When orthorhombic Pr2AuP3 (Pnma, No. 62) is calculated with DFT-r2SCAN, the spectral reflectance R(λ) at 450 nm is 46 %, the spectral reflectance R(λ) at 550 nm is 45 %, the spectral reflectance R(λ) at 633 nm is 44 % and the spectral reflectance R(λ) at 650 nm is 44 %.

We ran DFT-r2SCAN on cubic Sr3Co4Ge4 (I-43m, No. 217) and found that its elastic constant C11 is 152 GPa, its elastic constant C12 is 33.2 GPa and its elastic constant C44 is 42.2 GPa.

We ran DFT-r2SCAN on hexagonal DyCuPb (P63mc, No. 186) and found that its G is 51.9 GPa, its Young's modulus of elasticity is 128 GPa, its Poisson's ratio is 0.23, its ρ is 10.8 g/cm³, its bulk modulus is 77.8 GPa and its A^U is 0.16.

We ran DFT-r2SCAN on orthorhombic Rh5Pd (Cmmm, No. 65) and found that its PDOS(EF) of rhodium 4d orbitals per eV per atom of Rh is 1.51 and its PDOS(EF) of palladium 4d orbitals per eV per atom of Pd is 0.85.

We ran DFT-r2SCAN on rhombohedral LaCo6Ga12 (R-3m, No. 166) and found that its shortest Co–Ga bond length is 2.36 Å and its shortest La–Ga bond length is 3.23 Å.

We ran DFT-r2SCAN on Ag3Sc3AlS8 (R-3m) and found that its shortest Al–S bond length is 2.45 Å, its shortest Sc–S bond length is 2.55 Å and its shortest Ag–S bond length is 2.71 Å.

We ran r2SCAN+U on triclinic Cr2Ti4O11 (P-1, No. 2) and found that its electron density-of-states effective mass is 3.8 mₑ, its effective conduction band density of states (300 K) is 1.9e+20 per cm³, its ΔE to next CB (same spin) is 0.00 eV, its effective hole mass is 29 mₑ, its mdh* is 13 mₑ and its VB effective density of states at room temperature is 1.2e+21 per cm³.

We ran DFT-r2SCAN on orthorhombic Pd8Au2P (Immm, No. 71) and found that its PDOS(EF) of palladium 4d orbitals per eV per atom of Pd is 0.32, its PDOS(EF) of gold 5d orbitals per eV per atom of Au is 0.17 and its PDOS(EF) of phosphorus 3p orbitals per eV per atom of P is 0.35.